DFT results

| Formula | System | Functional | Remark | Onset energy of the oxygen K-edge NEXAFS spectrum at the 0.25 Mb level [eV] | Intensity-weighted mean energy of the O K-edge absorption (528–548 eV) [eV] | X-ray absorption peak energy Ep (O K edge, 1st of 2 peaks) [eV] | O K-edge XAS peak position (peak 2 of 2) [eV] |
|---|---|---|---|---|---|---|---|
| a-InGaZnO4 (cooling rate 3 K/ps) | O atom (neighbours Ga at 1.90 Å (which has 4 O), Ga at 1.98 Å (5 O), In at 2.20 Å (5 O), In at 2.23 Å (5 O); 2.24 Å from the defect) at an O vacancy (charge +2; the missing O was bonded to 3 In; nearest metals In at 1.9 Å, In at 2.3 Å, In at 2.3 Å, Ga at 3.0 Å and Ga at 3.5 Å), broadening width 1 eV, energies corrected to reproduce the experimental peak in ZnO | r2SCAN with a full core hole | such values missed their lab check; a learned potential made the glass | 532.61 | 538.58 | 535.0 | 538.1 |